First-principles data

Nb4AlC3 MAX phase, at the r2SCAN equilibrium geometry | HSE06 + Boltzmann transport with a constant mean free path (remark: the same calculation in r2SCAN missed its lab check; so anisotropic that a polycrystal's value can lie far from the mean) | ordinary RH at 295 K (H ∥ a, low-field limit, negative if electron-like) -12.0 ×10⁻¹⁰ m³/C | ordinary part of the weak-field Hall coefficient at 295 K for H//c (RH < 0 if electron-like) -3.93 ×10⁻¹⁰ m³/C | ordinary RH at 295 K (low-field limit, directional average, negative if electron-like) -9.28 ×10⁻¹⁰ m³/C
slab model of the tetragonal HfO2 (001) surface (P42/nmc, free-standing, 12 cation layers), indices based on a 3.6 × 3.6 × 5.2 Å unit cell, bare surfaces | r2SCAN+rVV10 (remark: not checked against measurements) | tensile surface stress along the 5.04 Å in-plane lattice vector (compression negative) 1.82 N/m | surface stress σs perpendicular to the 5.04 Å cell vector (negative if compressive) 1.82 N/m | shear surface stress abs(f12) (axis 1 along the 5.04 Å lattice vector) 5.84 N/m
gaseous V(OiPr)3, name: triisopropoxovanadium | B2GP-PLYP-D3(BJ)//ωB97X-D3(BJ) (remark: not checked against measurements; an electronic state is unsure) | vertical photodetachment energy of the anion 1.55 eV
Be (space group P63/mmc), γ-line for a rigid shift of 1/3[-12-10] on the (10-11) plane | PBEsol on r2SCAN geometries (remark: not checked against measurements) | unstable stacking energy, atoms relaxed only perpendicular to the fault plane 1700 mJ/m²
α-quartz SiO2 (space group P3221), Fe on Si's site, in its lowest form at each charge | HSE06 (remark: the supercell may bias an open shell's anisotropy; not checked against measurements) | P_min (q = +1, EF at VBM), lowest principal value of the elastic dipole tensor Pij (P > 0 for expansion) -1.5 eV | intermediate principal value of the elastic dipole tensor (positive = expansive) for charge state +1, Fermi level at the VBM -1.5 eV | maximum principal elastic dipole, charge +1, EF − E_VBM = 0 (positive for expansion) -0.1 eV
amorphous InGaZnO4, O atom (bonded to 1 In and 3 Ga; 2.63 Å from the defect) (the lower in coupling of 2 such) at interstitial H (charge +1; as a hydroxyl; nearest metals Ga at 2.3 Å, In at 2.6 Å, Ga at 2.6 Å, Zn at 2.7 Å and Ga at 2.9 Å) | LAK on r2SCAN geometries (remark: such values missed their lab check; a learned potential made the glass; the sign means little, as η is near 1) | ¹⁷O C_Q -2.88 MHz
In-Zn-O in the amorphous phase (In:Zn at. ratio 1:3), In atom (with a share of the trapped electrons; neighbours O at 2.20, 2.28, 2.29 and 2.31 Å; nearest metal Zn at 2.73 Å; 1.7 Å from the defect) at an O vacancy holding one H (charge -1; as H on metal; the missing O was bonded to 3 In and 1 Zn; nearest metals In at 1.7 Å, Zn at 2.0 Å, Zn at 2.2 Å, Zn at 2.7 Å and Zn at 3.0 Å) | LAK on r2SCAN geometries (remark: such values missed their lab check, which had only other elements; a learned potential made the glass; it may ionize in a larger cell; metals trap two of the electrons, and in HSE06 such forms are almost never as stable as charge +1) | ¹¹⁵In nuclear quadrupole coupling constant (C_Q) -218 MHz | electric field gradient asymmetry parameter 0.47
a-In–Ga–Zn–O with cation ratio In:Ga:Zn = 5:1:3, In atom (neighbours O at 2.00, 2.11, 2.13, 2.22 and 2.46 Å; nearest metal Ga at 2.89 Å; 2.68 Å from the defect) at an O vacancy (charge +2; the missing O was bonded to 2 In and 1 Zn; nearest metals Zn at 2.2 Å, In at 2.3 Å, In at 2.7 Å, Zn at 3.2 Å and In at 3.3 Å) | HSE06 ΔSCF on r2SCAN geometries (remark: not checked against measurements; a learned potential made the glass; without the cell's charged background, about 0.2 eV higher per unit of positive charge) | EB(In 3d) − ⟨EB(In 3d, defect-free film)⟩ 1.15 eV